formula  space group  system  method  surface energy σ [J m-2]
Hf3Ni2Si3(001) surface  Cmcm  no spin  r2SCAN  2.27